DFT results

IrNiCu4 [P4/mmm, No. 123], (1 1 0) face, t_film = 9.2 Å
functional: r2SCAN
mean density of states in a window of roughly ±0.2 eV centred on EF: 1.002 states/eV per atom

Co5Pt2 [C2/m, No. 12]
functional: r2SCAN
mean density of states in a window of roughly ±0.2 eV centred on EF: 0.812 states/eV per atom
spin polarization ratio near the Fermi energy: -66.13 %
maximum atom-resolved spin moment: 2.043 μB

Nb2Pt, film with its surfaces parallel to the (101) planes, ~12 Å thick, outermost Nb replaced by Hf
functional: PBEsol
mean density of states in a window of roughly ±0.2 eV centred on EF: 1.081 states/eV per atom

Mg2Rh [P-62m, No. 189]
functional: OFR2
mean density of states in a window of roughly ±0.2 eV centred on EF: 0.352 states/eV per atom

TiPtAu [P4/nmm, No. 129], (1 1 0) face, t_film = 9.5 Å
functional: AM05
remark: doubtful
mean density of states in a window of roughly ±0.2 eV centred on EF: 0.630 states/eV per atom

La3IrNi2Zn3 [P-62m], (10-10) surface, 18.5 Å film
functional: HSE06
mean density of states in a window of roughly ±0.2 eV centred on EF: 0.557 states/eV per atom

LaIrIn4 [Pmma, No. 51], (0 0 1) face, t_film = 14.9 Å
functional: vdW-DF-C09
mean density of states in a window of roughly ±0.2 eV centred on EF: 0.422 states/eV per atom

BaRhZn2 [R3m, No. 160]
functional: SG4
mean density of states in a window of roughly ±0.2 eV centred on EF: 0.518 states/eV per atom
mean Fermi speed: 4.132 10⁵ m/s

CrIrNi [P21/m, No. 11], (0 1 0) face, t_film = 8.3 Å
functional: r2SCAN
mean density of states in a window of roughly ±0.2 eV centred on EF: 0.951 states/eV per atom

HfAuIn [I4/mmm, No. 139]
functional: SOGGA
mean density of states in a window of roughly ±0.2 eV centred on EF: 0.298 states/eV per atom

ZnAl [P4/nmm, No. 129], (1 0 0) face, t_film = 7.0 Å
functional: LDA
remark: doubtful
mean density of states in a window of roughly ±0.2 eV centred on EF: 0.408 states/eV per atom

HfNi2B2 [I4/mmm, No. 139], (1 0 0) face, t_film = 6.8 Å
functional: PBEsol
mean density of states in a window of roughly ±0.2 eV centred on EF: 0.998 states/eV per atom

Rh8In [I4/mmm, No. 139]
functional: PBEsol
mean density of states in a window of roughly ±0.2 eV centred on EF: 1.593 states/eV per atom
Hill shear modulus: 121.7 GPa
Young's modulus (Voigt–Reuss–Hill average): 315.1 GPa
C11: 428.7 GPa
C12: 148.0 GPa
C13: 188.4 GPa

Rh4Pt [I4/m, No. 87]
functional: HSE06
mean density of states in a window of roughly ±0.2 eV centred on EF: 0.959 states/eV per atom

SrCuGe [I41md], (110) surface, 12.1 Å film
functional: optB88-vdW
mean density of states in a window of roughly ±0.2 eV centred on EF: 0.618 states/eV per atom

PdZnIn4 [P4/mmm, No. 123]
functional: EV93
mean density of states in a window of roughly ±0.2 eV centred on EF: 0.352 states/eV per atom